{"compound": "layer of atomic F on the Al-terminated θ-CuAl2(001) surface", "system": "fluorine coverage 9.6 nm⁻²", "method": "BEEF-vdW on rescaled rev-vdW-DF2 geometries", "remark": "the same calculation in rev-vdW-DF2 missed its lab check on pure metals; the layer reconstructs the surface, and other reconstructions may be lower", "mean adsorption energy per F atom (F taken from gaseous HF minus ½ H2, negative if exothermic) [eV]": -1.88}
{"compound": "layer of atomic F on the Ni/Si-terminated NiSi(111) surface", "system": "axes b < a < c, 5.2 F atoms/nm²", "method": "BEEF-vdW on rescaled rev-vdW-DF2 geometries", "remark": "the same calculation in rev-vdW-DF2 missed its lab check on pure metals", "mean adsorption energy per F atom (F taken from gaseous HF minus ½ H2, negative if exothermic) [eV]": -1.57}
{"compound": "layer of atomic F on the Si-terminated CoSi2(111) surface", "system": "fluorine coverage 10.1 nm⁻²", "method": "RPBE on rescaled rev-vdW-DF2 geometries", "remark": "the same calculation in rev-vdW-DF2 missed its lab check on pure metals; the thin clean slab is slightly more stable with its upper planes slid", "mean adsorption energy per F atom (F taken from gaseous HF minus ½ H2, negative if exothermic) [eV]": -0.94}
{"compound": "layer of atomic F on the Al/Ir-terminated IrAl(110) surface", "system": "fluorine coverage 9.8 nm⁻²", "method": "r2SCAN+rVV10 on rescaled rev-vdW-DF2 geometries", "remark": "the same calculation in rev-vdW-DF2 missed its lab check on pure metals; the layer reconstructs the surface, and other reconstructions may be lower", "mean adsorption energy per F atom (F taken from gaseous HF minus ½ H2, negative if exothermic) [eV]": -0.92}